Computed values

Formula  Space group  System  Method  Remark  Result
α-AlF3  R-3c  interstitial Cu  HSE06  a lower state may be missing; this method missed its lab check  maximum stable charge state, q_max 2 e; lowest stable charge state -1 e
Σ89 (850)[001] symmetric tilt grain boundary in fcc Rh  -  -  r2SCAN  this method missed its lab check  specific grain boundary energy 1.616 J/m2; excess volume per unit area 0.34 Å
OSG (SiCOH) with a Si-CH2-Si to Si-O-Si ratio of 1:3 (Si32C16O48H32 cell)  -  reaction Si-O + HF → Si-F + H-O of one molecule with one Si-O bond, product structure from scission of a representative 1.63 Å bond in a 128° Si–O–Si bridge, target Si originally bound to 4 O, departing O to 2 Si  r2SCAN+rVV10  the glass is a bond-switching model  q_Bader(attacked Si) 3.28 e; Bader charge on the leaving O atom -1.50 e; atoms-in-molecules (AIM) net charge of the molecule's fluorine -0.85 e; Bader effective charge of the H atom that undergoes transfer 0.68 e
SiF2 adsorbed on the bare (110) facet of Mo  -  molecular adsorbate, areal density 0.89 nm⁻²  r2SCAN+rVV10  -  net atoms-in-molecules (Bader) charge on the adsorbate -0.49 e; Φ(with adsorbate) − Φ(without adsorbate) 0.34 eV
clean W(110)  -  Cl atom (bonded to Si, and to W of the surface) of intact adsorbed SiMe3Cl, coverage = 0.88/nm2  PBEsol ΔSCF on r2SCAN+rVV10 geometries  not checked against measurements; at best metastable, as a reacted form is lower  core-level Cl 2p3/2 binding-energy shift (relative to Cl bonded to Si in gaseous SiMe3Cl, after adding the adsorbate-free surface's work function) -0.51 eV
pseudomorphic Ru/Nb(110)  -  1-ML overlayer  r2SCAN+rVV10  -  work function Φ 4.42 eV; shortest adlayer–Nb(substrate) interatomic distance, first adlayer 2.54 Å; Bader charge q per atom, first atomic layer -0.53 e; magnitude of the topmost atomic layer's Hirshfeld magnetic moment per atom (spin only) 0.84 μB; d-band center of the topmost atomic layer (E_F = 0) -1.21 eV
CHOH adsorbed on Si/Ti-terminated Ti5Si3(0001)  -  -  rev-vdW-DF2  this method missed its lab check; the program warned about an electronic state  formation energy relative to CH4(g), H2O(g) and H2(g) 0.32 eV
gas-phase EI fragmentation pathway TiCl3(OSiH3) + e⁻ → TiCl2(OSiH3) + Cl⁺ + 2e⁻  -  -  B2GP-PLYP-D3(BJ)//ωB97X-D3(BJ)  not checked against measurements  thermochemical threshold at 0 K 16.99 eV
gas-phase dissociative ionization e⁻ + SiMe(OMe) → SiMe + OCH3⁺ (rearranged) + 2 e⁻  -  -  B2GP-PLYP-D3(BJ)//ωB97X-D3(BJ)  not checked against measurements  thermochemical threshold at 0 K 11.89 eV
gaseous BMe2(O2CH)  -  -  PBE0-D3(BJ)  -  central-atom-to-ligand B-C distance 1.572 Å; central-atom-to-ligand B-O distance 1.631 Å; q(B) of the central atom, IAO 0.47 e; net atomic charge of the central boron atom by Bader partitioning 2.09 e
amorphous Si3N4 with 4.3 NH2 and 4.3 NH per nm²  -  tetrakis(dimethylamido)titanium adsorbed on a full inhibitor layer of acetic acid (bound by AcOH + NH2* → C2H3O2* + NH3; 4.3 per nm²), less one molecule per cell,, 1.16 nm² cell  r2SCAN+rVV10  not checked against measurements; one patch of a glass that a learned potential made; the slab has a lower form  adsorption energy of the intact molecule, negative when bound -0.88 eV
substrate-free Hf0.5Zr0.5O2 film 8 cation layers thick, cut parallel to the (011) plane of the monoclinic P21/c crystal  -  alternating planes of hafnium and zirconium, lateral lattice allowed to relax, areas as originally cut, pristine surfaces  one-shot HSE06 on r2SCAN+rVV10 orbitals and geometries  not checked against measurements  specific surface energy (mean of both faces) 1.52 J/m2; energy difference E − E_m (m: bulk monoclinic P21/c phase) 447.0 meV per cation
CH3CHO adspecies on the Si-terminated (011) surface of IrSi (cell axes b < a < c)  -  -  detailed balance with unit sticking on rev-vdW-DF2  this method missed its lab check on binding energies  log10(k_des/s⁻¹) at 200 °C 1.3; log10(k_des/s⁻¹) at 300 °C 4.2; log10(k_des/s⁻¹) at 400 °C 6.3
electron-impact ion-pair formation from gas-phase ZrF4(C2H4) producing ZrF4⁻ and C2H4⁺  -  -  B2GP-PLYP-D3(BJ)//ωB97X-D3(BJ)  not checked against measurements  thermochemical threshold at 0 K 10.07 eV
isolated neutral Tc–Ag atom pair  -  lowest-energy electronic solution found, head-on encounter, energy as E_CM  scalar-relativistic PBE0  not checked against measurements  minimum internuclear distance at a collision energy of 1 eV 2.049 Å; minimum internuclear distance at a collision energy of 3 eV 1.920 Å; minimum internuclear distance at a collision energy of 10 eV 1.696 Å; minimum internuclear distance at a collision energy of 30 eV 1.441 Å; minimum internuclear distance at a collision energy of 100 eV 1.158 Å; minimum internuclear distance at a collision energy of 300 eV 0.922 Å
α-quartz SiO2  P3221  vacancy of O next to a vacancy of Si, net spin 1 μB at charge +1 and 0 μB at charge 0  r2SCAN  one charge is never the lowest (negative U); this method missed its lab check  charge-state transition level (1+/0) referenced to the VBM 0.43 eV; charge-state transition level (1+/0) under the CBM 6.18 eV
low-density a-InGaZnO4 (ρ = 5.24 g/cm³)  -  In atom (with a share of the trapped electrons; neighbours O at 2.11, 2.15 and 2.18 Å; nearest metal Zn at 2.60 Å; 2.73 Å from the defect) at interstitial H (charge -1; as a hydroxyl; nearest metals Ga at 2.5 Å, Zn at 2.5 Å, In at 2.7 Å, Zn at 3.0 Å and In at 3.1 Å)  HSE06 on r2SCAN geometries  such values missed their lab check, which had only other elements; a learned potential made the glass; it may ionize in a larger cell; metals trap two of the electrons, and in HSE06 such forms are almost never as stable as charge +1; includes a lasting rearrangement of the glass; the sign means little, as η is near 1  ¹¹⁵In NQCC (C_Q) 317 MHz; η (EFG) 0.97
monoclinic P21/c Hf0.5Zr0.5O2 with 3.12% cation-site Be doping and 1.56% of O sites vacant for charge compensation  -  fully relaxed, single Zr16Hf15BeO63 SQS  PBEsol  not checked against measurements  total energy difference with respect to the polar Pca2_1 polymorph -56.1 meV per formula unit
the gas-phase dissociative electron attachment e⁻ + SiH2(NH2) → SiH(NH2)⁻ + H  -  -  B2GP-PLYP-D3(BJ)//ωB97X-D3(BJ)  not checked against measurements  thermochemical threshold at 0 K 2.28 eV
rhodium monosilicide (RhSi)  Pnma  (001)-oriented surface, outer planes as cut: Rh/Rh/Si/Si at depths of 0.0/0.6/1.5/2.3 Å, axes: 5.6 × 3.1 × 6.4 Å  rev-vdW-DF2  not checked against measurements  specific surface energy (at mid-range chemical potentials) 2.97 J/m2; specific surface energy (Si-poor limit) 2.50 J/m2; specific surface energy (Si-rich limit) 3.43 J/m2
the gas-phase reaction [BH2F]2 → 2 BH2F  -  -  a collision-limit estimate on ωB97M(2)//PBE0-D3(BJ)  not checked against measurements  log₁₀ of the upper-bound high-pressure-limit rate coefficient in s⁻¹ at 200 °C 11.9; log₁₀ of the upper-bound high-pressure-limit rate coefficient in s⁻¹ at 300 °C 13.0
bare WC(0001), ending in W versus methylated amorphous SiO2 (a model of SiOCH), with 2.8 Si-CH3 and 1.4 OH per nm²  -  initial uptake of bis(ethylcyclopentadienyl)ruthenium with no inhibitor, precursor at 10 Pa  transition-state theory on r2SCAN+rVV10 (no better than guessing on published processes)  this method missed its lab check on sticking probabilities; first steps on ideal surfaces, not a film's selectivity; one patch of a glass that a learned potential made; the slab may have a lower form; this approach missed its lab check on selectivity; uptake on SiOCH may be too high; uptake on WC(0001) may be too high  log10 of the uptake rate on WC(0001) over that on SiOCH at 250 °C 18.6; log10 of the uptake rate on WC(0001) over that on SiOCH at 350 °C 15.6
t-Hf0.5Zr0.5O2:Er (P42/nmc) with 6.25% Er on the cation sublattice and 1.56% charge-compensating V_O on the O sublattice  -  ε_xx = ε_yy = +2% referred to the polar phase's (001) plane, this phase's own lowest-energy orientation, one SQS realization, Hf15Zr15Er2O63  r2SCAN+rVV10  the tetragonal cell is distorted, and is tetragonal only on average  average effective coordination number of Er 6.7; mean bond distance of Er to its bonded neighbours 2.263 Å; average effective coordination number of Hf 6.4; mean bond distance of Hf to its bonded neighbours 2.115 Å; average effective coordination number of Zr 6.4; mean bond distance of Zr to its bonded neighbours 2.129 Å
gas-phase reaction InCl2(NMe2) → InHCl2 + MeN=CH2  -  -  transition-state theory on ωB97M-V//PBE0-D3(BJ)  not checked against measurements  common logarithm of the unimolecular rate coefficient in the high-pressure limit (s⁻¹), 200 °C -4.9; common logarithm of the unimolecular rate coefficient in the high-pressure limit (s⁻¹), 300 °C -1.7; common logarithm of the unimolecular rate coefficient in the high-pressure limit (s⁻¹), 400 °C 0.6